Calculated properties

When the recoil ejection of SiH from the surface of H-terminated Si(110) (one H per surface Si atom) (kick 50° from the outward normal at a random open azimuth to the group SiH as a whole, which has 3 Si-Si bonds to the surface and whose Si lies 1.22 Å below the highest atom, 1.25 nm² cell at 0 K, one trajectory after a recoil of 12.64 eV) is calculated with r2SCAN molecular dynamics, the rise of the SiH (at 91.21 fs) is 3.51 Å, the rise of the SiH (at 120.83 fs) is 4.01 Å and the rise of the SiH (at 155.54 fs) is 4.50 Å.